Calculated properties

According to PBEsol, carbon-doped ZrO$_2$ in the polar Pca2_1 phase, C on 6.25% of cation sites (stress-free, one quasi-random Zr30C2O64 cell) (remark: not checked against measurements) has an arithmetic mean of the Voigt and Reuss bulk moduli of 192 GPa and a modulus of rigidity (Hill average) of 89 GPa.

At the transition-state theory on r2SCAN+rVV10 level, the etch step (*Si)2(*SiH)Si(NH2) + HF(g) → (*Si)2SiF(NH2) + *SiH2 (HF breaking the Si-Si dimer bond) on Si(100)-(2×1) surface with one NH$_2$ and one H per dimer (all NH$_2$ on the same side of the dimer row) (1.18 nm² cell) (remark: this method missed its lab check on barriers; a higher saddle may lie on the way) shows a log10 reaction rate (s⁻¹ per free site, from gas, 1 Torr, 250 °C) of -4.5, a log10 reaction rate (s⁻¹ per free site, from gas, 1 Torr, 600 °C) of -1.2, a log10 k (k in s⁻¹, reaction from the adsorbed state, 25 °C) of -12.8, a log10 k (k in s⁻¹, reaction from the adsorbed state, 250 °C) of -1.4 and a log10 k (k in s⁻¹, reaction from the adsorbed state, 600 °C) of 4.7.

At the r2SCAN-D4//ωB97X-D3(BJ) level, the gas-phase dissociative ionization e⁻ + MeCpH → C5H5⁺ (SMILES [C]1=CC=CC1) + CH3 + 2 e⁻ (parent molecule: 1-methylcyclopentadiene) (remark: a ground state's spin is unsure) shows a thermochemical reaction threshold ΔE(0 K) of 12.66 eV.

At the r2SCAN level, Al on Cu's site paired with one Cu vacancy in Cu3Al [Pmmn] (with the a axis shorter than b) (remark: not checked against measurements; a lower path may exist) shows an activation volume of migration along the b axis of 2.5 Å³, a Vineyard attempt frequency along b of 6.3 THz and a magnitude of the imaginary frequency at the saddle point along b of 2.5 THz.

According to r2SCAN+rVV10 on rev-vdW-DF2 geometries, an ordered monolayer of the phosphonic acid C10H6F17O3P (R-PO(OH)2 → RPO3* + H2, R = 1H,1H,2H,2H-perfluorodecyl) on pristine TiN(100) (remark: not checked against measurements; a small difference, which magnifies errors) has a ΔE$_{rxn}$ per additional molecule for a coverage change from 2.80 to 3.20 nm⁻² (exothermic if negative) of -4.3 eV and a ΔE$_{rxn}$ per additional molecule for a coverage change from 3.20 to 3.74 nm⁻² (exothermic if negative) of -3.9 eV.

At the HSE06 on r2SCAN geometries level, an H atom (neighbours Ga at 1.57 Å (which has 3 O), In at 2.35 Å (5 O); nearest O at 2.48 and 2.73 Å) at an O vacancy holding two H (charge +2; as one H on metal and a hydroxyl; the missing O was bonded to 2 In and 1 Ga; nearest metals Ga at 1.8 Å, In at 2.4 Å, Zn at 2.9 Å, In at 3.0 Å and In at 3.7 Å) in amorphous phase of InGaZnO$_4$ (270 K/ps quench) (remark: such values missed their lab check, which had only other elements; a learned potential made the glass) shows a ²H QCC (C_Q) of 0.088 MHz and an EFG tensor asymmetry of 0.02.

At the optB86b-vdW on r2SCAN geometries level, substitutional Al on the N site (AlN) in Nb$_4$N$_3$ [I4/mmm] (the lowest of the inequivalent sites, rich limits set by the pure elements or spontaneous vacancies, ignoring other compounds) (remark: not checked against measurements) shows an Al impurity formation energy in the Nb-rich limit, referenced to bulk Al of 4.70 eV and an Al impurity formation energy in the N-rich limit, referenced to bulk Al of 7.38 eV.

At the HSE06 level, a B–B defect pair (BC–BC) in carbon (C) [Fd-3m] (in its lowest form at each charge) shows a hydrostatic strain-induced shift in formation energy for charge state q = -1 at ΔV/V = -1.5%, with E$_F$ at the valence band maximum of 170 meV, a hydrostatic strain-induced shift in formation energy for charge state q = -1 at ΔV/V = +1.5%, with E$_F$ at the valence band maximum of -170 meV, a formation energy relative to the unstrained crystal at -2% biaxial strain in the (001) plane, most stable orientation, defect charge -1, Fermi energy at the valence band edge of 228 meV, a formation energy relative to the unstrained crystal at +2% biaxial strain in the (001) plane, most stable orientation, defect charge -1, Fermi energy at the valence band edge of -673 meV, a formation enthalpy change of the defect in charge state -1 with uniaxial loading along [110] to -1% strain, preferred orientation, Fermi energy at the valence-band edge of 18 meV and a formation enthalpy change of the defect in charge state -1 with uniaxial loading along [110] to +1% strain, preferred orientation, Fermi energy at the valence-band edge of -182 meV.

According to LAK on r2SCAN geometries, an O atom (bonded to 1 In, 1 Ga and 2 Zn; 3.60 Å from the defect) at interstitial H (charge -1; as a hydroxyl; nearest metals In at 2.4 Å, In at 2.5 Å, Ga at 2.9 Å, Ga at 2.9 Å and In at 3.1 Å) in a-In–Ga–Zn–O with cation ratio In:Ga:Zn = 4:2:3 (remark: such values missed their lab check; a learned potential made the glass; it may ionize in a larger cell; metals trap two of the electrons, and in HSE06 such forms are almost never as stable as charge +1; includes a lasting rearrangement of the glass) has a C_Q (e²qQ/h) of ¹⁷O of -2.57 MHz.

According to r2SCAN+rVV10, bis(N,N'-diisopropylacetamidinato)iron adsorbed on α-cristobalite SiO2(101) with 4.9 single silanols per nm² (coverage 0.61 per nm², intact) (remark: this method missed its lab check) has an adsorbate binding energy E$_b$ (more negative = stronger binding) of -1.26 eV.

At the HSE06 level, an As–F defect pair (AsSi–FC) in 4H-carborundum (in its lowest form at each charge) (remark: not checked against measurements) shows a (0/+1) level relative to the valence band maximum of 2.49 eV, a pressure dependence of the (+1/0) level above E$_V$, d(E$_T$ − E$_V$)/dP of 0 meV/GPa and a pressure coefficient of E$_C$ − ε(+1/0) of 2 meV/GPa.

According to ωB97M-V//PBE0-D3(BJ), the gas-phase reaction MoCl5(NCO) → MoCl5 + NCO (remark: not checked against measurements; unsure, as CCSD(T) disagrees) has a bond dissociation enthalpy (BDE) at 298 K of 121.5 kJ/mol, a Gibbs free energy change of the reaction at 298 K and 1 bar of 70 kJ/mol, a Gibbs free energy change of the reaction at 500 K and 1 bar of 34 kJ/mol and a Gibbs free energy change of the reaction at 700 K and 1 bar of -3 kJ/mol.

At the ωB97X-D3(BJ) level, gaseous Fe(OH)⁻ (quintet, anion of: hydroxoiron) shows a Hirshfeld partial charge on iron of -0.58 e, a Hirshfeld charge of the hydroxo ligand of -0.42 e, a Hirshfeld spin on Fe of 3.88 and a spin population (Hirshfeld) of the hydroxido ligand of 0.12.

At the rev-vdW-DF2 level, substitutional Ta at a lattice site 2.2 Å below the stepped Ir(211) surface shows a z(Ta) − z(top atoms of clean surface) of -2.16 Å, a Ta displacement from the ideal lattice site of 0.09 Å, a d$_{min}$(Ta–Ir) of 2.60 Å, an atoms-in-molecules (AIM) charge of tantalum of 1.59 e and a greatest distance moved by a host atom of 0.05 Å.

At the PBEsol on rescaled r2SCAN geometries level, the bound vacancy–carbon pair in elemental tantalum (Ta) [Im-3m] (C next to 6 Ta) (remark: not checked against measurements) shows a ZPE-uncorrected E$_{bind}$(C_i–vacancy) with attraction taken as positive of 0.47 eV and an energy released when the vacancy captures an interstitial C atom (positive if exothermic, with r²SCAN zero-point correction) of 0.48 eV.

According to rev-vdW-DF2, the reaction N$_2$H$_4$* + F* → NH$_2$NH* + HF* on Mo(110) precovered with 7.1 F per nm² (1.12 nm² cell) (remark: not checked against measurements; the layer rearranges into a higher form than its reference, and a lower one may exist; an adsorbed state may be short-lived) has an energy of reaction with all species adsorbed separately of 0.49 eV.